DFT results

Crystal	Symmetry	System	Theory	Result
Na2CdSnS4	I-4	+3.38% shear strain between [110] and [001]	r2SCAN meta-GGA	average nearest-neighbor distance 2.512 Å; minimum first-shell coordination distance d_min of Na 2.724 Å; first-shell Na bond distance (max.) 2.838 Å
Ga2BiAsO8	Cmmm	fixed Ga2BiSbO8 cell	r2SCAN meta-GGA	average nearest-neighbor distance 1.943 Å; ⟨d⟩ from the As site to its 6 NNs 1.885 Å
thallium gallium aluminum arsenide TlGa3Al2As6	P3m1	fixed TlGa3Al2P6 cell	r2SCAN meta-GGA	average nearest-neighbor distance 2.386 Å; ⟨d⟩ from the As site to its 4 NNs 2.408 Å
Ag2CdSnS4	Pm	+4.5% uniaxial strain along [100], other dimensions held	r2SCAN meta-GGA	average nearest-neighbor distance 2.464 Å; minimum first-shell coordination distance d_min of S 2.398 Å; first-shell S bond distance (max.) 2.902 Å
In3SbP2As2	Amm2	on the lattice of In3GaP2As2	r2SCAN meta-GGA	average nearest-neighbor distance 2.525 Å; ⟨d⟩ from the Sb site to its 4 NNs 2.621 Å
vanadium hafnium tungsten sulfide V2HfWS8	Pmm2	fixed V2TiWS8 cell	r2SCAN+D3(BJ)	average nearest-neighbor distance 2.377 Å; ⟨d⟩ from the Hf site to its 6 NNs 2.475 Å
intermetallic Sc3Ag2Zn	P4/mmm	fixed Sc3Cu2Zn cell	DFT (PBEsol)	average nearest-neighbor distance 2.793 Å; ⟨d⟩ from the Ag site to its 8 NNs 2.831 Å
intermetallic Lu3HfPd4	Cm	under uniaxial strain of +1.6% in the [001] direction, other dimensions fixed	r2SCAN meta-GGA	average nearest-neighbor distance 2.805 Å; minimum first-shell coordination distance d_min of Lu 2.804 Å; first-shell Lu bond distance (max.) 3.009 Å
intermetallic Mn2FeAl3	P4/mmm	+2.25% shear, axes [001] and [110]	DFT (PBEsol)	average nearest-neighbor distance 2.461 Å; minimum first-shell coordination distance d_min of Al 2.409 Å; first-shell Al bond distance (max.) 3.168 Å
chalcopyrite beryllium silicon nitride	-	+2% biaxial (110) strain at constant perpendicular cell length	r2SCAN meta-GGA	average nearest-neighbor distance 1.762 Å; minimum first-shell coordination distance d_min of Si 1.754 Å; first-shell Si bond distance (max.) 1.763 Å
intermetallic NbAu3	P4/nmm	fixed VAu3 cell	r2SCAN meta-GGA	average nearest-neighbor distance 2.762 Å; ⟨d⟩ from the Nb site to its 9 NNs 2.879 Å
yttrium gallium hydride YGaH6	R-3m	+2% biaxial (0001) strain at constant perpendicular cell length	r2SCAN meta-GGA	average nearest-neighbor distance 1.809 Å; minimum first-shell coordination distance d_min of Ga 1.720 Å; first-shell Ga bond distance (max.) 1.720 Å
intermetallic Cu2InGa	P4/mmm	fixed Ir2InGa cell	r2SCAN meta-GGA	average nearest-neighbor distance 2.654 Å; ⟨d⟩ from the Cu site to its 13 NNs 2.826 Å
BaLaNi2P2	P-3m1	on the lattice of BaLaNi2As2	r2SCAN meta-GGA	average nearest-neighbor distance 2.689 Å; ⟨d⟩ from the P site to its 3 NNs 2.394 Å
scandium aluminum nitride Sc2AlN3	P-3m1	+2.4% biaxial (0001) strain at constant perpendicular cell length	r2SCAN meta-GGA	average nearest-neighbor distance 2.201 Å; minimum first-shell coordination distance d_min of Al 2.149 Å; first-shell Al bond distance (max.) 2.149 Å
copper thallium selenide CuTlSe2	I-42d	fixed CuInSe2 cell	r2SCAN meta-GGA	average nearest-neighbor distance 2.450 Å; ⟨d⟩ from the Tl site to its 4 NNs 2.682 Å
CaPt2B2C	I4/mmm	fixed SrPt2B2C cell	r2SCAN meta-GGA	average nearest-neighbor distance 1.955 Å; ⟨d⟩ from the Ca site to its 4 NNs 2.766 Å
tantalum niobium boride Ta2NbB4	Immm	fixed Ta2VB4 cell	r2SCAN meta-GGA	average nearest-neighbor distance 2.034 Å; ⟨d⟩ from the Nb site to its 12 NNs 2.418 Å
B3As2Sb	I-4m2	+6.75% shear, axes [001] and [110]	r2SCAN meta-GGA	average nearest-neighbor distance 2.091 Å; minimum first-shell coordination distance d_min of B 2.068 Å; first-shell B bond distance (max.) 2.255 Å
SrRh2As2	I4/mmm	+3.6% uniaxial strain along [001], other dimensions held	r2SCAN meta-GGA	average nearest-neighbor distance 2.637 Å; minimum first-shell coordination distance d_min of As 2.457 Å; first-shell As bond distance (max.) 2.457 Å
zinc molybdenum oxide Zn3MoO6	R3	+2% biaxial (0001) strain at constant perpendicular cell length	r2SCAN meta-GGA	average nearest-neighbor distance 1.890 Å; minimum first-shell coordination distance d_min of Mo 1.794 Å; first-shell Mo bond distance (max.) 1.794 Å
Pt2Cu5Ni	I4/mmm	+2% biaxial strain in the (100) plane, other dimensions held	r2SCAN meta-GGA	average nearest-neighbor distance 2.591 Å; minimum first-shell coordination distance d_min of Cu 2.591 Å; first-shell Cu bond distance (max.) 2.643 Å
In3GaSe2S2	R3m	+3% uniaxial strain along [11-20], other dimensions held	r2SCAN+D3(BJ)	average nearest-neighbor distance 2.544 Å; minimum first-shell coordination distance d_min of In 2.528 Å; first-shell In bond distance (max.) 2.791 Å
K4IBrCl2F4	Amm2	-4.5% biaxial (001) strain at constant perpendicular cell length	r2SCAN meta-GGA	average nearest-neighbor distance 2.416 Å; minimum first-shell coordination distance d_min of Cl 2.217 Å; first-shell Cl bond distance (max.) 2.591 Å
LuTlS2	R-3m	on the lattice of LaTlS2	r2SCAN meta-GGA	average nearest-neighbor distance 2.965 Å; ⟨d⟩ from the Lu site to its 6 NNs 2.818 Å
SnIrF6	R-3	on the lattice of PbIrF6	DFT (PBEsol)	average nearest-neighbor distance 2.002 Å; ⟨d⟩ from the Sn site to its 6 NNs 2.355 Å
calcium vanadium zinc fluoride CaVZnF6	P312	+3.6% biaxial (0001) strain at constant perpendicular cell length	HSE06 hybrid DFT	average nearest-neighbor distance 2.118 Å; minimum first-shell coordination distance d_min of Ca 2.365 Å; first-shell Ca bond distance (max.) 2.365 Å
B2 ruthenium monosilicide	-	+1.12% shear, axes [110] and [001]	r2SCAN meta-GGA	average nearest-neighbor distance 2.509 Å; minimum first-shell coordination distance d_min of Ru 2.509 Å; first-shell Ru bond distance (max.) 2.536 Å
magnesium aluminum hafnium oxide MgAl2HfO6	R3	fixed MgSc2HfO6 cell	DFT (PBEsol)	average nearest-neighbor distance 1.971 Å; ⟨d⟩ from the Al site to its 6 NNs 2.066 Å
magnesium cadmium zinc selenide Mg2CdZnSe4	I-42m	fixed Mg2CdZnS4 cell	r2SCAN meta-GGA	average nearest-neighbor distance 2.399 Å; ⟨d⟩ from the Se site to its 4 NNs 2.446 Å
magnesium mercury selenide MgHg2Se3	P6_3mc	fixed MgCd2Se3 cell	r2SCAN meta-GGA	average nearest-neighbor distance 2.617 Å; ⟨d⟩ from the Hg site to its 4 NNs 2.656 Å
TaPt2	Cmcm	+3% shear strain between [001] and [100]	r2SCAN meta-GGA	average nearest-neighbor distance 2.712 Å; minimum first-shell coordination distance d_min of Pt 2.712 Å; first-shell Pt bond distance (max.) 3.191 Å